Computed values

CoTa in Pmma, cell parameters taken from TaIr / PBEsol+DMFT / largest screened d-shell local moment in the paramagnetic phase 0.365 μ_B / highest instantaneous on-site magnetic moment of the d electrons 1.523 μ_B / mass enhancement factor 1.439
Ni12PtSn3 in P4/mmm / PBEsol+DMFT / largest screened d-shell local moment in the paramagnetic phase 0.263 μ_B / highest instantaneous on-site magnetic moment of the d electrons 1.038 μ_B / mass enhancement factor 1.716
Co2Ni6Pd in C2/m / PBEsol+DMFT / largest screened d-shell local moment in the paramagnetic phase 1.496 μ_B / highest instantaneous on-site magnetic moment of the d electrons 1.831 μ_B / mass enhancement factor 3.336
Al3Mg3Ti2 in Pmmm / PBEsol+DMFT / largest screened d-shell local moment in the paramagnetic phase 0.306 μ_B / highest instantaneous on-site magnetic moment of the d electrons 1.754 μ_B / mass enhancement factor 1.273
C2Pb2Ta3Ti in P3m1 / PBEsol+DMFT / largest screened d-shell local moment in the paramagnetic phase 0.088 μ_B / highest instantaneous on-site magnetic moment of the d electrons 1.578 μ_B / mass enhancement factor 1.031
Cr3GeP in Cmcm / PBEsol+DMFT / largest screened d-shell local moment in the paramagnetic phase 0.540 μ_B / highest instantaneous on-site magnetic moment of the d electrons 2.038 μ_B / mass enhancement factor 1.438
CoCr2Rh4V in I4/mmm, P = 1.5 GPa / PBEsol+DMFT / largest screened d-shell local moment in the paramagnetic phase 1.405 μ_B / highest instantaneous on-site magnetic moment of the d electrons 2.491 μ_B / mass enhancement factor 2.075
CrFe2Ni5 in I4/mmm / PBEsol+DMFT / largest screened d-shell local moment in the paramagnetic phase 2.039 μ_B / highest instantaneous on-site magnetic moment of the d electrons 2.607 μ_B
FeNiPt2 in Pmmm / PBEsol+DMFT / largest screened d-shell local moment in the paramagnetic phase 2.593 μ_B / highest instantaneous on-site magnetic moment of the d electrons 2.824 μ_B
SrBiFeNbO6 in R3 / PBEsol+DMFT / largest screened d-shell local moment in the paramagnetic phase 3.843 μ_B / highest instantaneous on-site magnetic moment of the d electrons 3.866 μ_B
manganese monogermanide (MnGe) in P213, -2% (111) biaxial strain / PBEsol+DMFT / largest screened d-shell local moment in the paramagnetic phase 1.204 μ_B / highest instantaneous on-site magnetic moment of the d electrons 2.247 μ_B / mass enhancement factor 2.483
Ni3Te2 in Cmcm / PBEsol+DMFT / largest screened d-shell local moment in the paramagnetic phase 0.102 μ_B / highest instantaneous on-site magnetic moment of the d electrons 0.976 μ_B / mass enhancement factor 1.464
MnPdNi6 in P-6m2 / PBEsol+DMFT / largest screened d-shell local moment in the paramagnetic phase 3.651 μ_B / highest instantaneous on-site magnetic moment of the d electrons 3.790 μ_B
Al2OTi6 in Fm-3m, cell parameters taken from Ti6In2O / PBEsol+DMFT / largest screened d-shell local moment in the paramagnetic phase 0.147 μ_B / highest instantaneous on-site magnetic moment of the d electrons 1.652 μ_B
Co2Fe2Ni2Pt in C2/m, cell parameters taken from Fe2PtPd2Ni2 / PBEsol+DMFT / largest screened d-shell local moment in the paramagnetic phase 2.635 μ_B / highest instantaneous on-site magnetic moment of the d electrons 2.837 μ_B
FeO in P63/mmc / PBEsol+DMFT / largest screened d-shell local moment in the paramagnetic phase 3.831 μ_B / highest instantaneous on-site magnetic moment of the d electrons 3.853 μ_B
BPd in Cmcm / PBEsol+DMFT / largest screened d-shell local moment in the paramagnetic phase 0.021 μ_B / highest instantaneous on-site magnetic moment of the d electrons 0.857 μ_B / mass enhancement factor 1.038
Au4FePdSb in P4/mmm / PBEsol+DMFT (remark: not the ground state) / largest screened d-shell local moment in the paramagnetic phase 2.862 μ_B / highest instantaneous on-site magnetic moment of the d electrons 2.931 μ_B
MnTe4Ti in P-3m1, (0001) in-plane biaxial strain of +3%, no out-of-plane cell relaxation / PBEsol+DMFT / largest screened d-shell local moment in the paramagnetic phase 3.089 μ_B / highest instantaneous on-site magnetic moment of the d electrons 3.321 μ_B
C3OTi4 in Cmmm / PBEsol+DMFT / largest screened d-shell local moment in the paramagnetic phase 0.053 μ_B / highest instantaneous on-site magnetic moment of the d electrons 1.487 μ_B / mass enhancement factor 1.116
cubic BaMoO3 / PBEsol+DMFT / largest screened d-shell local moment in the paramagnetic phase 0.448 μ_B / highest instantaneous on-site magnetic moment of the d electrons 1.775 μ_B / mass enhancement factor 1.487
As2CFe6 in P-31m, P = 10 GPa / PBEsol+DMFT / largest screened d-shell local moment in the paramagnetic phase 0.779 μ_B / highest instantaneous on-site magnetic moment of the d electrons 1.914 μ_B / mass enhancement factor 1.975
Fe2Mn3NiPt2 in Pmm2 / PBEsol+DMFT / largest screened d-shell local moment in the paramagnetic phase 3.268 μ_B / highest instantaneous on-site magnetic moment of the d electrons 3.498 μ_B
Cd6MnNi in I4/mmm, P = 12 GPa / PBEsol+DMFT / largest screened d-shell local moment in the paramagnetic phase 2.889 μ_B / highest instantaneous on-site magnetic moment of the d electrons 3.117 μ_B